Task: estimate the DFT-HSE06 result for Ga₅PBi₂Sb₂ in No. 160.
Answer: near-Fermi-level density of states (DOS, window half-width ≈ 0.2 eV) 0.029 states/eV per atom

Task: estimate the DFT-r2SCAN result for CoAuIn₃ in No. 156.
Answer: near-Fermi-level density of states (DOS, window half-width ≈ 0.2 eV) 0.321 states/eV per atom, direction-averaged ω_p 4.202 eV, ab-plane unscreened plasma frequency 4.629 eV, intraband plasma frequency ω_p (E ∥ c) 3.179 eV, direction-averaged resistivity scaling figure of merit (ρ_0λ) 19.35 10⁻¹⁶ Ω m² and basal-plane ρλ 16.12 10⁻¹⁶ Ω m²

Task: estimate the WC result for PtRhCu₆ in No. 123.
Answer: near-Fermi-level density of states (DOS, window half-width ≈ 0.2 eV) 0.695 states/eV per atom

Q: What does DFT (LDA) give for LaScNiCu in No. 38?
A: The near-Fermi-level density of states (DOS, window half-width ≈ 0.2 eV) is 0.833 states/eV per atom.

Task: estimate the DFT (LDA) result for In2CuSn in Pm.
Answer: near-Fermi-level density of states (DOS, window half-width ≈ 0.2 eV) 0.368 states/eV per atom and average electron speed at the Fermi level 8.851 10⁵ m/s

Task: estimate the DFT-PBEsol result for HfNbCN in No. 160.
Answer: near-Fermi-level density of states (DOS, window half-width ≈ 0.2 eV) 0.326 states/eV per atom, average electron speed at the Fermi level 6.837 10⁵ m/s, direction-averaged ω_p 6.441 eV, ab-plane unscreened plasma frequency 7.011 eV, intraband plasma frequency ω_p (E ∥ c) 5.111 eV and direction-averaged resistivity scaling figure of merit (ρ_0λ) 9.057 10⁻¹⁶ Ω m²

Task: estimate the r²SCAN+D3(BJ) result for In₃Te₄ in No. 166 (-1.5% uniaxial strain along [1-100]).
Answer: near-Fermi-level density of states (DOS, window half-width ≈ 0.2 eV) 0.201 states/eV per atom, elastic strain energy 1.241 meV/atom and axial stress under uniaxial loading (tensile positive) -0.926 GPa

Task: estimate the HISS result for Hf₄AuSiC₂ in No. 187 (on the lattice of Ta4AuSiC2).
Answer: near-Fermi-level density of states (DOS, window half-width ≈ 0.2 eV) 0.321 states/eV per atom

Q: What does DFT-PBEsol give for ordered BaZn₀.₅Cd₁.₅Ge₂ in No. 21?
A: The near-Fermi-level density of states (DOS, window half-width ≈ 0.2 eV) is 0.249 states/eV per atom.

Task: estimate the HISS result for ordered Si₀.₅Sn₀.₅ in No. 156 (-1.2% biaxial strain in the (10-10) plane).
Answer: near-Fermi-level density of states (DOS, window half-width ≈ 0.2 eV) 0.085 states/eV per atom

Q: What does DFT-HSE06 give for NiCo₂Pt in No. 123?
A: The near-Fermi-level density of states (DOS, window half-width ≈ 0.2 eV) is 0.271 states/eV per atom, the near-E_F spin polarization is -46.61 %, the arithmetic mean of the Voigt and Reuss shear moduli is 79.66 GPa, the E_Hill is 204.3 GPa, the elastic tensor component C11 is 203.7 GPa and the elastic tensor component C12 is 129.8 GPa.

Q: What does DFT-HSE06 give for ordered Ba₀.₅Sr₀.₅Cu in No. 123 (on the lattice of BaSrZn2)?
A: The near-Fermi-level density of states (DOS, window half-width ≈ 0.2 eV) is 0.669 states/eV per atom and the average electron speed at the Fermi level is 4.681 10⁵ m/s.

Task: estimate the DFT-r2SCAN result for Ba₂CuO₄ in No. 139.
Answer: near-Fermi-level density of states (DOS, window half-width ≈ 0.2 eV) 0.426 states/eV per atom

Q: What does optPBE-vdW give for La₂GaSi₂ in No. 127 (on the lattice of Y2GaSi2)?
A: The near-Fermi-level density of states (DOS, window half-width ≈ 0.2 eV) is 0.488 states/eV per atom.

Q: What does vdW-DF3-opt2 give for Rh₃In in No. 139 (on the lattice of Pd3In)?
A: The near-Fermi-level density of states (DOS, window half-width ≈ 0.2 eV) is 1.177 states/eV per atom and the average electron speed at the Fermi level is 1.688 10⁵ m/s.

Task: estimate the MS-B86bl result for Ta3Au in Cmmm.
Answer: near-Fermi-level density of states (DOS, window half-width ≈ 0.2 eV) 0.787 states/eV per atom and average electron speed at the Fermi level 4.085 10⁵ m/s

Task: estimate the DFT (LDA) result for Ba₂AlAu in No. 38.
Answer: near-Fermi-level density of states (DOS, window half-width ≈ 0.2 eV) 0.750 states/eV per atom and average electron speed at the Fermi level 3.083 10⁵ m/s

Task: estimate the rev-vdW-DF2 result for AgPt₂Zn in No. 119 (on the lattice of RhPt2Zn).
Answer: near-Fermi-level density of states (DOS, window half-width ≈ 0.2 eV) 0.555 states/eV per atom and average electron speed at the Fermi level 4.668 10⁵ m/s

Task: estimate the vdW-DF3-opt2 result for Y₂In in No. 194.
Answer: near-Fermi-level density of states (DOS, window half-width ≈ 0.2 eV) 1.444 states/eV per atom

Task: estimate the optB86b-vdW result for SbTe5 in P2/m (+3% biaxial strain in the (001) plane).
Answer: near-Fermi-level density of states (DOS, window half-width ≈ 0.2 eV) 0.490 states/eV per atom

Task: estimate the r²SCAN-L result for Au3Al in P-6m2.
Answer: near-Fermi-level density of states (DOS, window half-width ≈ 0.2 eV) 0.244 states/eV per atom and average electron speed at the Fermi level 8.074 10⁵ m/s

Task: estimate the HSE03+SOC result for La₂NCl in No. 166.
Answer: near-Fermi-level density of states (DOS, window half-width ≈ 0.2 eV) 0.264 states/eV per atom and average electron speed at the Fermi level 4.485 10⁵ m/s

Task: estimate the HSEsol result for BaAuSn in P63/mmc (+0.75% biaxial strain in the (11-20) plane).
Answer: near-Fermi-level density of states (DOS, window half-width ≈ 0.2 eV) 0.806 states/eV per atom, elastic strain energy 0.221 meV/atom and mean in-plane stress (negative in compression) 0.252 GPa

Q: What does DFT-r2SCAN give for Ga in Cmcm (at 6 GPa)?
A: The near-Fermi-level density of states (DOS, window half-width ≈ 0.2 eV) is 0.293 states/eV per atom and the average electron speed at the Fermi level is 15.27 10⁵ m/s.

Task: estimate the DFT-r2SCAN result for WNb₄ in No. 12.
Answer: near-Fermi-level density of states (DOS, window half-width ≈ 0.2 eV) 1.138 states/eV per atom

Task: estimate the r²SCAN+rVV10 result for TiTaCr₄ in No. 216 (+2% biaxial strain in the (110) plane).
Answer: near-Fermi-level density of states (DOS, window half-width ≈ 0.2 eV) 0.575 states/eV per atom, elastic strain energy 12.20 meV/atom and mean in-plane stress (negative in compression) 7.104 GPa

Q: What does rev-vdW-DF2 give for CuGaW₂O₆ in No. 146 (+0.8% biaxial strain in the (0001) plane)?
A: The near-Fermi-level density of states (DOS, window half-width ≈ 0.2 eV) is 0.538 states/eV per atom.

Task: estimate the DFT-PBEsol result for AuSb2 in Pnnm (on the lattice of PdSb2).
Answer: near-Fermi-level density of states (DOS, window half-width ≈ 0.2 eV) 0.451 states/eV per atom

Q: What does MS-PBEl give for LaSc₂Ga₂ in No. 139?
A: The near-Fermi-level density of states (DOS, window half-width ≈ 0.2 eV) is 0.769 states/eV per atom.

Task: estimate the DFT-r2SCAN result for Zr3C2 in R-3m (on the lattice of Ta3C2).
Answer: near-Fermi-level density of states (DOS, window half-width ≈ 0.2 eV) 0.364 states/eV per atom, direction-averaged ω_p 3.438 eV, ab-plane unscreened plasma frequency 3.448 eV, intraband plasma frequency ω_p (E ∥ c) 3.416 eV, direction-averaged resistivity scaling figure of merit (ρ_0λ) 19.38 10⁻¹⁶ Ω m² and basal-plane ρλ 19.36 10⁻¹⁶ Ω m²

Task: estimate the DFT-PBEsol result for ZrPtIn5 in P4/mmm.
Answer: near-Fermi-level density of states (DOS, window half-width ≈ 0.2 eV) 0.448 states/eV per atom, arithmetic mean of the Voigt and Reuss shear moduli 25.65 GPa, E_Hill 70.42 GPa, elastic tensor component C11 132.8 GPa, elastic tensor component C12 62.56 GPa and elastic tensor component C13 78.45 GPa

Q: What does r²SCAN+rVV10 give for Al4AsS3 in I4/mmm?
A: The near-Fermi-level density of states (DOS, window half-width ≈ 0.2 eV) is 0.316 states/eV per atom.